Calculated properties

Q: What does DFT-LDA give for ordered In₀.₆Al₀.₄As₀.₂Sb₀.₈ in R3m (-1% biaxial strain in the (0001) plane)?
A: The calculated E_gap is 0.00 eV.

Task: estimate the HISS result for NbRuIrCo in Pmmm (at 6 GPa).
Answer: calculated E_gap 0.00 eV

Task: estimate the SOGGA result for PtAl₃ in R3̄m.
Answer: average volume per atom 15.4 A^3/atom

Q: What does DFT (PBEsol) give for Ta₄VCN₄ in P3m1?
A: The lowest zone-center optical phonon frequency (negative if imaginary) is 83.01 cm-1, the phonon-limited basal-plane resistivity at room temperature is 19.04 μΩ-cm, the electron-phonon coupling constant λ is 0.238 and the electron mean free path at room temperature is 7.192 nm.